Simulation summary

BEEF-vdW gives SrGaTaO$_{5}$ (C2/c) (ε = +1.5% along [010], all other strain components zero) a calculated band gap of 3.62 eV.
HSEsol predicts that Al$_{2}$TeSe (P$\bar{6}$m2) has a calculated band gap of 1.54 eV.
PBEsol+DMFT gives V$_{2}$Si$_{5}$C$_{7}$ (R3m) a calculated band gap of 0.00 eV.
HSE06 hybrid DFT predicts that Mg$_{2}$SnO$_{4}$ (C2/m) has a calculated band gap of 4.22 eV.
GGA-PBEsol predicts that CaAgBi (P-6m2) (on the lattice of CaAgSb) has a calculated band gap of 0.00 eV.
HSE06+D3 gives C$_{8}$H$_{26}$Al$_{2}$N$_{4}$ (P$\bar{1}$) (biaxial ε$_{∥}$ = +2%, (001) plane) a calculated band gap of 5.03 eV.
HSEsol predicts that He (Im$\bar{3}$m) has a calculated band gap of 20.33 eV.
HSE06 hybrid DFT gives RbInI4O12 (C2) (+1% biaxial strain in the (001) plane) a calculated band gap of 4.53 eV.
HSE06 hybrid DFT gives Pb$_{2}$Mg$_{2}$SSe$_{3}$ (P3m1) a calculated band gap of 1.77 eV.
DD-r²SCANH gives Ba₂NbIrO₆ (Fm3̄m) a calculated band gap of 2.84 eV.
HSE06 hybrid DFT predicts that PbHgSe$_{2}$ (P4/mmm) has a calculated band gap of 0.00 eV.
DFT-LDA gives Ni$_{2}$AgIn$_{4}$ (R$\bar{3}$m) a calculated band gap of 0.00 eV.